DFT results

Crystal	Case	Functional	Remark	Valence band maximum below the vacuum level [eV]
tin(IV) sulfide	two-dimensional (2D) nanosheet, -1.2% in-plane biaxial strain	DFT (LDA)	-	6.76
ordered As2S1.5Te1.5	two-dimensional (2D) nanosheet	WC	doubtful	5.90
cadmium(II) bromide	two-dimensional (2D) nanosheet	DFT (r2SCAN)	-	7.63
InGaSSe	sheet, +1.5% biaxial strain in its plane	DFT (PBEsol)	-	5.50
Pb2SeTe	sheet	DFT (r2SCAN)	-	4.50
CdSn5O6	two-dimensional (2D) nanosheet	DFT (r2SCAN)	doubtful	5.00
SnGeS3	sheet, +3% biaxial strain in its plane	SCAN	-	6.13
Sb2S3	sheet, +1.6% uniaxial strain along a shortest lattice vector, other dimensions held	PBEsol+D3	-	5.58
Ge2SeTe	sheet	DFT (r2SCAN)	-	4.35
ordered WSSe0.5Te0.5	two-dimensional (2D) nanosheet	r²SCAN+rVV10	doubtful	5.67
Mo2S3Te	sheet	GAM	doubtful	5.98
nickel(II) chloride	two-dimensional (2D) nanosheet	DFT (PBEsol)	-	6.33
Sn4Se3Te	sheet, +1.5% biaxial strain in its plane	hybrid DFT (HSE06)	-	4.82
InGa2TeSe2	two-dimensional (2D) nanosheet, +2% in-plane uniaxial strain perpendicular to the shortest lattice vector	DFT (LDA)	doubtful	5.24
tungsten disulphide	two-dimensional (2D) nanosheet, -0.5% in-plane biaxial strain	hybrid DFT (HSE06)	-	6.23
WMo2S6	sheet	MS2	-	6.05
C3NH5Cl	two-dimensional (2D) nanosheet	hybrid DFT (HSE06)	-	7.54
Sn3S4Se2	two-dimensional (2D) nanosheet, +0.75% in-plane biaxial strain	DFT (PBEsol)	-	6.22
Ge2Bi2Se5	two-dimensional (2D) nanosheet, +0.5% in-plane biaxial strain	TPSS	-	5.63
InSbSnTe4	sheet	vdW-DF	doubtful	4.70
ZrS2	sheet	rev-vdW-DF2	-	6.75
GaB3N2P2	sheet, -1% uniaxial strain in its plane, at right angles to a shortest lattice vector	LAK	doubtful	5.41
SnInBiTe4	two-dimensional (2D) nanosheet, ε_xx = +3%, other strain components zero, x ∥ shortest lattice vector	AM05	doubtful	5.07
ordered In0.75Ga0.25Te	two-dimensional (2D) nanosheet, uniaxially strained by +0.75% along a shortest lattice vector	DFT (PBEsol)	doubtful	5.45
ordered SnSe0.5Te0.5	two-dimensional (2D) nanosheet	sX-LDA	-	4.30
ordered W0.5Mo0.5O3	two-dimensional (2D) nanosheet	PBE0@PBE	doubtful	10.30
LaI3	sheet	DFT (PBEsol)	-	5.91
ScGeBiTe4	two-dimensional (2D) nanosheet, +1.5% in-plane biaxial strain	HSEsol	doubtful	6.29
ScSbSe3	sheet, +0.8% biaxial strain in its plane	DFT (r2SCAN)	doubtful	6.57
bismuth oxide iodide	two-dimensional (2D) nanosheet, +2.25% in-plane biaxial strain	HSE06@PBE	-	7.01
ordered HfS1.5Se0.5	two-dimensional (2D) nanosheet	DFT (r2SCAN)	-	6.38
cadmium(II) fluoride	two-dimensional (2D) nanosheet	DFT (LDA)	-	9.02